First-principles data

We ran harmonic transition-state theory on rev-vdW-DF2 on the ALD surface step RhCl(CO)$_2$* + B* → Rh(CO)$_2$* + BCl* on Rh(211) with 10.3 nm⁻² of preadsorbed B (slab area 1.07 × 10⁻¹⁴ cm² per cell) (remark: this method missed its lab check on clean surfaces' barriers; it may split as it lands; the surface itself rearranges; may be too fast, as any rise to the separated fragments isn't counted) and found that its log10 k$_{fwd}$ (s⁻¹ per site, unit coverages) at 200 °C is 2.9, its log10 k$_{fwd}$ (s⁻¹ per site, unit coverages) at 300 °C is 4.7 and its log10 k$_{fwd}$ (s⁻¹ per site, unit coverages) at 400 °C is 6.0.
When the dissociation of SiHCl$_2$* into SiCl$_2$* and H* on the Si-terminated HfSi(210) surface (lattice parameters b < c < a) is calculated with harmonic transition-state theory on rev-vdW-DF2 (remark: this method missed its lab check on barriers), the log₁₀ of the forward rate constant k$_f$ (s⁻¹) at 200 °C is 7.2, the log₁₀ of the forward rate constant k$_f$ (s⁻¹) at 300 °C is 8.3, the log₁₀ of the forward rate constant k$_f$ (s⁻¹) at 400 °C is 9.0 and the lg(k$_{rev}$/s⁻¹) at 300 °C, site-normalised, unit coverages is 9.4.
We ran harmonic transition-state theory on optB88-vdW//rev-vdW-DF2 on the reaction HfCp2(NH)Cl* + H* → HfCp2(NH)* + HCl* on Hf/N-terminated HfN(100) (remark: the same calculation in rev-vdW-DF2 missed its lab check on barriers; the barrier may be far too high, as the path may not begin at the reactant's lowest pose; the path's real top is probably higher; probably too high; only an estimate, as no saddle converged; a reactant or product has no intact minimum) and found that its log10 k$_{fwd}$ (s⁻¹ per site, unit coverages) at 200 °C is -24.4, its log10 k$_{fwd}$ (s⁻¹ per site, unit coverages) at 300 °C is -17.4 and its log10 k$_{fwd}$ (s⁻¹ per site, unit coverages) at 400 °C is -12.4.
When the dissociation of adsorbed N$_2$O into adsorbed NO and N on Ru(0001) with 1.9 preadsorbed Cp ligands per nm² (slab area 1.59 × 10⁻¹⁴ cm² per cell) is calculated with harmonic transition-state theory on r2SCAN+rVV10//rev-vdW-DF2 (remark: the same calculation in rev-vdW-DF2 missed its lab check on clean surfaces' barriers), the log₁₀ of the forward rate constant k$_f$ (s⁻¹) at 200 °C is 11.0, the log₁₀ of the forward rate constant k$_f$ (s⁻¹) at 300 °C is 11.4, the log₁₀ of the forward rate constant k$_f$ (s⁻¹) at 400 °C is 11.6, the lg(k$_{rev}$/s⁻¹) at 300 °C, site-normalised, unit coverages is -6.9 and the log₁₀ of the reaction probability per gas-surface collision at 300 °C, without blocking by the layer is 0.0.
We ran harmonic transition-state theory on RPBE//rev-vdW-DF2 on *AlH(CH$_3$)$_2$Cl + *NiCl → *AlH(CH$_3$)Cl + *Ni(CH$_3$)Cl on Al-terminated Ni$_2$Al$_3$(10$\bar{1}$1) and found that its log10 k$_{fwd}$ (s⁻¹ per site, unit coverages) at 200 °C is 0.9, its log10 k$_{fwd}$ (s⁻¹ per site, unit coverages) at 300 °C is 2.8, its log10 k$_{fwd}$ (s⁻¹ per site, unit coverages) at 400 °C is 4.2 and its lg(k$_{rev}$/s⁻¹) at 300 °C, site-normalised, unit coverages is 2.2.
We ran harmonic transition-state theory on RPBE//rev-vdW-DF2 on the Ir(111) surface step HCHO(a) → CH$_2$(a) + O(a) (1.9 MeCp/nm² preadsorbed) (slab area 1.61 × 10⁻¹⁴ cm² per cell) and found that its log₁₀ of the forward rate constant k$_f$ (s⁻¹) at 200 °C is 1.8, its log₁₀ of the forward rate constant k$_f$ (s⁻¹) at 300 °C is 3.8 and its log₁₀ of the forward rate constant k$_f$ (s⁻¹) at 400 °C is 5.2.
We ran harmonic transition-state theory on rev-vdW-DF2 on CH$_3$CH(CH$_2$)NCHCNC(CH$_3$)CH$_3$* dissociation to CH$_3$CH(CH)NCHCNC(CH$_3$)CH$_3$* + H* on the CoSi$_2$(110) surface exposing both Co and Si (remark: this method missed its lab check on barriers) and found that its log₁₀ of the forward rate constant k$_f$ (s⁻¹) at 200 °C is 9.0, its log₁₀ of the forward rate constant k$_f$ (s⁻¹) at 300 °C is 9.7, its log₁₀ of the forward rate constant k$_f$ (s⁻¹) at 400 °C is 10.3 and its lg(k$_{rev}$/s⁻¹) at 300 °C, site-normalised, unit coverages is 9.8.
When the dissociation of adsorbed RuCl4 into adsorbed RuCl3 and Cl on the Al/Ru-terminated RuAl(110) surface is calculated with harmonic transition-state theory on r2SCAN+rVV10//rev-vdW-DF2 (remark: the same calculation in rev-vdW-DF2 missed its lab check on barriers; may be bound too weakly, as this method favours another spin; it probably has a faster way to split; the slab's lower magnetic state isn't used), the log₁₀ of the forward rate constant k$_f$ (s⁻¹) at 200 °C is 8.0, the log₁₀ of the forward rate constant k$_f$ (s⁻¹) at 300 °C is 8.9, the log₁₀ of the forward rate constant k$_f$ (s⁻¹) at 400 °C is 9.5, the lg(k$_{rev}$/s⁻¹) at 300 °C, site-normalised, unit coverages is 10.8 and the log10 of the reactive uptake coefficient per gas-surface collision at T = 300 °C is 0.0.
We ran harmonic transition-state theory on rev-vdW-DF2 on the reaction Mo((CH3)3CN)(N(CH3)2)* → Mo((CH3)3CN)* + N(CH3)2* on Mo/Si-terminated tetragonal MoSi2(110) (remark: this method missed its lab check on barriers) and found that its log₁₀ of the forward rate constant k$_f$ (s⁻¹) at 200 °C is -2.8, its log₁₀ of the forward rate constant k$_f$ (s⁻¹) at 300 °C is -0.1, its log₁₀ of the forward rate constant k$_f$ (s⁻¹) at 400 °C is 1.8 and its lg(k$_{rev}$/s⁻¹) at 300 °C, site-normalised, unit coverages is 8.6.
We ran harmonic transition-state theory on RPBE//rev-vdW-DF2 on the surface reaction TaF$_5$* → TaF$_4$* + F* over Si-terminated TaSi$_2$(10$\bar{1}$2) with a preadsorbed F density of 15.7 per nm² (slab area 1.53 × 10⁻¹⁴ cm² per cell) (remark: the surface itself rearranges; the layer rearranges into a lower form than its reference; an adsorbed state may be short-lived; it may split as it lands; the layer has a lower arrangement that the search missed; counts from the reactant's rearranged layer; the search may have missed a lower arrangement of the layer; may include a further rebuilding of the surface; may be too fast, as any rise to the separated fragments isn't counted; the reactant is unbound in this method, so this means little) and found that its log₁₀ of the forward rate constant k$_f$ (s⁻¹) at 200 °C is 6.3, its log₁₀ of the forward rate constant k$_f$ (s⁻¹) at 300 °C is 7.3 and its log₁₀ of the forward rate constant k$_f$ (s⁻¹) at 400 °C is 8.1.
When the surface reaction CC(O)CC(CF$_3$)O* → CCCC(CF$_3$)O* + O* over θ-CuAl$_2$(101) (Al/Cu termination) is calculated with harmonic transition-state theory on r2SCAN+rVV10//rev-vdW-DF2 (remark: the same calculation in rev-vdW-DF2 missed its lab check on barriers; the surface itself rearranges), the log₁₀ of the forward rate constant k$_f$ (s⁻¹) at 200 °C is 1.5, the log₁₀ of the forward rate constant k$_f$ (s⁻¹) at 300 °C is 3.6, the log₁₀ of the forward rate constant k$_f$ (s⁻¹) at 400 °C is 5.1 and the lg(k$_{rev}$/s⁻¹) at 300 °C, site-normalised, unit coverages is -5.6.
When the (CH$_3$)$_3$CN-elimination step of adsorbed Mo((CH$_3$)$_3$CN)2(N(CH$_3$)$_2$)2 on Mo(110) at an Zn areal density of 14.3 nm⁻², yielding Mo((CH$_3$)$_3$CN)(N(CH$_3$)$_2$)2* and (CH$_3$)$_3$CN* (slab area 1.75 × 10⁻¹⁴ cm² per cell) is calculated with harmonic transition-state theory on rev-vdW-DF2 (remark: this method missed its lab check on clean surfaces' barriers; may be too fast, as any rise to the separated fragments isn't counted), the log₁₀ of the forward rate constant k$_f$ (s⁻¹) at 200 °C is -10.5, the log₁₀ of the forward rate constant k$_f$ (s⁻¹) at 300 °C is -6.7, the log₁₀ of the forward rate constant k$_f$ (s⁻¹) at 400 °C is -4.0 and the log10 of the reactive uptake coefficient per gas-surface collision at T = 300 °C is -19.3.